Computed values

PbSe(100)/ZnGa₂O₄(100) | r2SCAN+rVV10 | shortest interfacial contact distance 2.28 Å | interfacial dipole shift -1.00 eV
Pm-3m YAg(100) on Pbca PdS2(001) | r2SCAN+rVV10 | shortest interfacial contact distance 2.56 Å
GdSb(100)/Ge₂Sb₂Te₅(0001) | r2SCAN+rVV10 (remark: this method failed a lab check: work of separation) | work of separation 0.44 J/m^2
Cu(111) coating on Nb-terminated aluminium diboride-structured NbB₂(0001) | r2SCAN+rVV10 | work of separation 4.28 J/m^2 | work of adhesion (lesser of the work of separation and twice the metal surface energy) 3.71 J/m^2 | wetting angle 0 deg | equilibrium interface separation d_eq 2.16 Å
MgV₂O₆(001) grown on NdNbO₄(110) | r2SCAN+rVV10 with HSE06 band edges (remark: 4f levels left out) | valence band offset of MgV₂O₆ with respect to NdNbO₄ -0.24 eV | conduction band offset of MgV₂O₆ with respect to NdNbO₄ -1.44 eV
Ta₅B₆(010)/Zr₂InN(0001) | r2SCAN+rVV10 | shortest interfacial contact distance 2.17 Å
CuCl(110) grown on Ga₂AsP(100) [zincblende (110)] | r2SCAN+rVV10 with dielectric-dependent hybrid r2SCAN band edges (remark: this method missed its lab check) | valence band offset of CuCl with respect to Ga₂AsP -0.81 eV | conduction band offset of CuCl with respect to Ga₂AsP 0.39 eV
Mo₂B(001)/CuSbS₂(001) | r2SCAN+rVV10 | shortest interfacial contact distance 2.38 Å | interfacial dipole shift -0.01 eV
Si₃Ge(110) [diamond structure (100)] grown on ZnSiAs₂(100), coincidence cell 2 | HSE (remark: not checked against measurements) | valence band offset of Si₃Ge with respect to ZnSiAs₂ -0.07 eV | conduction band offset of Si₃Ge with respect to ZnSiAs₂ -0.92 eV
interface between HfN and 6H-SiC(0001) | r2SCAN with HSE06 band edges (remark: this method failed its lab check) | n-type Schottky barrier height 1.13 eV | p-type Schottky barrier height 1.77 eV
cubic magnesium monoxide (MgO) (space group Fm3̄m) | dielectric-dependent hybrid r2SCAN | computed band gap 8.80 eV [experiment: band gap 7.8 eV (rock-salt, approximate)]
P-6m2 TaN(10-10) on Pnnm FeAs2(101) | r2SCAN+rVV10 (remark: this method failed a lab check: work of separation) | work of separation 2.08 J/m^2